ordered In<sub>0.25</sub>Ga<sub>0.75</sub>As<sub>0.25</sub>Sb<sub>0.75</sub> (No. 8), neutral indium vacancy, 32-atom supercell, elemental reference states
functional: PBEsol
E<sub>form</sub>: 0.7 eV

ilmenite-type calcium metastannate(10-11), 13.6 Å thick film
functional: r2SCAN
E<sub>vac</sub> − E<sub>CBM</sub>: 2.5 eV

tungsten silicide (No. 63)
functional: WC
average DOS within approximately ±0.4 eV of the Fermi level: 0.361 states/eV per atom

Rh3Al4 (R-3m)
functional: r2SCAN
a-axis lattice constant: 4.187 angstrom
c: 20.21 angstrom
density: 6.766 g/cm^3
average nearest-neighbor distance: 2.515 angstrom
smallest interatomic separation: 2.498 angstrom

hexagonal zirconium(II) oxide (No. 189), gallium atom occupying a zirconium lattice site (6-fold site), 1-in-18 replacement
functional: r2SCAN
substitution energy: 3.8 eV

protactinium(IV) chloride(0 0 1) (No. 141), 11.2 Å thick film
functional: HSE06
calculated energy band gap: 2.1 eV

Sn<sub>4</sub>Ir<sub>3</sub>RhCa<sub>2</sub> (No. 115), neutral iridium vacancy (4-fold site), 30-site supercell
functional: r²SCAN+SOC
average DOS within approximately ±0.4 eV of the Fermi level: 0.484 states/eV per atom

SnInSr<sub>2</sub>(1 1 0) (No. 225), 5.6 Å thick film
functional: PBEsol
surface energy γ: 0.5 J m-2

Mo<sub>5</sub>Ta<sub>3</sub>(1 0 0) (No. 139), 9.0 Å thick film
functional: PBEsol
WF: 4.6 eV

MoNb<sub>11</sub> (No. 12), neutral niobium vacancy (site 5 of 5), 36-site supercell
functional: r2SCAN
remark: doubtful: the result may have an error that comes from the set-up or the analysis
mean outward relaxation of the nearest neighbours around the defect: -0.052 angstrom

AlTaY(1 0 0) (No. 129), 10.1 Å thick film
functional: HSE06
average DOS within approximately ±0.2 eV of the Fermi level: 0.757 states/eV per atom

Sc<sub>5</sub>Ge<sub>3</sub> (No. 193), tungsten atom occupying a scandium lattice site (8-fold site), 1-in-20 replacement
functional: PBEsol
substitution energy: 1.7 eV

AgLaMg<sub>2</sub> (No. 216), potassium atom occupying a lanthanum lattice site, 1-in-8 replacement
functional: r2SCAN
substitution energy: 2.1 eV

AlGa<sub>4</sub>InSb<sub>6</sub> (No. 8)
functional: PBEsol
lowest zone-centre optic mode frequency (negative when imaginary): 35.35 cm-1

Ti3MoSi4 (Cmc21)
functional: r²SCAN+SOC
calculated energy band gap: 0.0 eV

InZnGeAs<sub>3</sub>(0 1 0) (No. 8), 4.1 Å thick film
functional: HSE06
calculated direct band gap: 1.916 eV